Computed values

Calculations on ordered In0.25Ga0.75P in P3m1, trigonal with r2SCAN+rVV10 yield a ΔEf of -0.43 eV atom⁻¹.

With rVV10, we obtain for C18H19F2FeN6O3S2 in Cc, monoclinic a minimum optical phonon frequency ω_min at the Γ point (imaginary modes negative) of 37.22 cm^-1.